Computed values

| Crystal | Space group | Case | Theory | Remark | Result |
|---|---|---|---|---|---|
| atomic H adsorbed on Ir(111) precovered with 1.9 (EtCp) per nm² | - | 1.61 nm² cell | rev-vdW-DF2 | this method missed its lab check on clean surfaces | formation energy relative to H2(g) -0.36 eV |
| CHCHCHCCH adsorbed on the Si-terminated TaSi2(10-12) surface | - | - | RPBE//rev-vdW-DF2 | the same calculation in rev-vdW-DF2 missed its lab check | ΔEf [CH4(g)/H2(g) reference] 6.83 eV |
| oxygen interstitial (O_i) in amorphous InGaZnO4 | - | at a site where it rests at charge 0 as a peroxide ion, with O bonded to In at 2.16 Å, In at 2.40 Å, and O bonded to Ga at 1.86 Å, In at 2.24 Å, Fermi level at the conduction band minimum, against ½O2 | HISS | a learned potential made the glass; not checked against measurements, and a related check on crystals missed; one site in one model | charged-state formation energy (q = 0) 0.94 eV; charged-state formation energy (q = -2) -2.53 eV |
| Ti2AlC | P6_3/mmc | neutral Al vacancy | PBEsol on r2SCAN geometries | not checked against measurements | E_form vs. elemental bulk Al 3.01 eV |
| CoF/CoSi(100) with mixed Co/Si termination | - | - | rev-vdW-DF2 | this method missed its lab check | ΔEf (vs. Co(s), HF(g), H2(g)) -0.01 eV |
| interstitial Cl in amorphous In-Ga-Zn oxide (In:Ga:Zn = 1:1:2) | - | at a site where it rests at charge -1 as a chloride ion, with Cl bonded to In at 2.59 Å, Zn at 2.71 Å, In at 2.90 Å, Fermi level at the conduction band minimum, against ½Cl2 | HSE06 hybrid DFT | a learned potential made the glass; not checked against measurements; one site in one model | charged-state formation energy (q = -1) -1.23 eV |
| N on O's site in amorphous Ga2O3 | - | at an O site originally bonded to Ga at 1.86 Å, Ga at 1.90 Å, Ga at 1.92 Å, Fermi level at the conduction band minimum, against ½N2 and ½O2 | DD-PBE0 | a learned potential made the glass; not checked against measurements, and a related check on crystals missed; one site in one model | charged-state formation energy (q = +1) 6.82 eV; charged-state formation energy (q = -1) 2.87 eV |
| adsorbed BO on the Ru/Si-terminated (110) surface of CsCl-type RuSi | - | - | RPBE//rev-vdW-DF2 | the same calculation in rev-vdW-DF2 missed its lab check | ΔE_form with BH3, H2O and H2 gases as the energy reference -1.26 eV |
| W(110) with adsorbed SiH | - | - | optB88-vdW//rev-vdW-DF2 | the same calculation in rev-vdW-DF2 missed its lab check | ΔEf [SiH4(g)/H2(g) reference] -1.54 eV |
| CH2CHCH2/IrAl(110) with mixed Al/Ir termination | - | - | rev-vdW-DF2 | this method missed its lab check | ΔEf [CH4(g)/H2(g) reference] 1.93 eV |
| Mo(PF3)2 adsorbed on Mo(110) | - | - | RPBE//rev-vdW-DF2 | the same calculation in rev-vdW-DF2 missed its lab check; some starts fell apart, so it may be short-lived | formation energy relative to Mo(s), HF(g), PH3(g) and H2(g) -3.47 eV |
| CH3O adsorbed on Ru(0001) | - | - | rev-vdW-DF2 | this method missed its lab check | ΔE_form with CH4, H2O and H2 gases as the energy reference 0.34 eV |
| ScI2 on the Sc/Si-terminated ScSi(010) surface (c < a < b setting) | - | - | rev-vdW-DF2 | this method missed its lab check | ΔEf (vs. Sc(s), HI(g), H2(g)) -5.05 eV |
| AlHF/NiAl(110) with mixed Al/Ni termination | - | - | optB88-vdW//rev-vdW-DF2 | the same calculation in rev-vdW-DF2 missed its lab check | ΔE_form with Al(s) and HF(g) as reference states -2.35 eV |
| SiHF adsorbed on Si/Ti-terminated Ti5Si3(0001) | - | - | RPBE//rev-vdW-DF2 | the same calculation in rev-vdW-DF2 missed its lab check; the program warned about an electronic state | ΔE_form with HF, SiH4 and H2 gases as the energy reference -1.80 eV |
| S on O's site near the interface of amorphous Al2O3 on monolayer MoS2 | - | 1.0 Å into the amorphous Al2O3 from interface 1, at a site bonded to 3 Al, Fermi level at the VBM of monolayer MoS2, against orthorhombic S8 and O2 molecules | HSE06+D3(BJ) | one site in one model; not checked against measurements | ΔHf (q = 0) 2.80 eV |